Computed values

## Al₃Ti (I4/mmm), titanium-on-aluminum antisite, D0_22 structure, Wyckoff multiplicity 4, site symmetry -4m2
r²SCAN results
relaxation volume (108-site supercell): 3.8 Å³
Bader charge of the antisite Ti atom: 0.82 e